{"formula": "Br2 C1 Y2", "sg": "R3̄m", "case": "start: r²SCAN", "xc": "GW (G0W0 from r2SCAN)", "calculated energy gap [eV]": 1.82}
{"formula": "lithium astatide", "sg": "Fm3̄m", "xc": "HSE", "calculated energy gap [eV]": 3.67}
{"formula": "Al1 Ge1 Li3 O5", "sg": "C2/c", "xc": "r²SCAN", "calculated energy gap [eV]": 4.34}
{"formula": "zinc-blende CdS", "sg": "F-43m", "case": "start: r²SCAN", "xc": "GW (G0W0 from r2SCAN)", "calculated energy gap [eV]": 2.37, "observed": "band gap = 2.42 eV (sphalerite, 298 K)"}
{"formula": "Au2 K1 P1", "sg": "P4/nmm", "xc": "HSE", "calculated energy gap [eV]": 0.54}
{"formula": "KSbSe2", "sg": "C2/c", "xc": "DD-r2SCANH with spin-orbit coupling", "calculated energy gap [eV]": 2.07}
{"formula": "CaPt3P", "sg": "P4/nmm", "xc": "GGA-PBEsol", "calculated energy gap [eV]": 0.00, "observed": "band gap = 0 eV (antiperovskite-based tetragonal, a metal, no gap)"}
{"formula": "Ga1 Na1 O5 Zn3", "sg": "P1", "xc": "HSE", "calculated energy gap [eV]": 3.13}
{"formula": "Ag5 Ga1 O2", "sg": "P3̄m1", "xc": "r²SCAN", "calculated energy gap [eV]": 0.00}
{"formula": "Sc2TcPt", "sg": "P4/mmm", "xc": "r²SCAN", "calculated energy gap [eV]": 0.00}
{"formula": "PbTaSbO6", "sg": "P312", "xc": "r²SCAN", "calculated energy gap [eV]": 2.33}
{"formula": "Be2 Nb3", "sg": "P4/mbm", "xc": "GGA-PBE", "calculated energy gap [eV]": 0.00, "observed": "band gap = 0 eV (tetragonal, a metal, no gap)"}